Simulation summary

A Zn atom (bonded to 4 O; 3.43 Å from the defect) at an O vacancy (charge +2; the missing O was bonded to 1 In, 1 Ga and 1 Zn; nearest metals Ga at 1.8 Å, Zn at 1.8 Å, In at 2.2 Å, Zn at 2.8 Å and Zn at 3.3 Å) in amorphous InGaZnO4 of low density (5.53 g/cm³) was studied in DFT (r2SCAN) (remark: such values missed their lab check; a learned potential made the glass), where its ⁶⁷Zn quadrupolar coupling constant C_Q equals 33.5 MHz and its EFG asymmetry parameter η equals 0.41.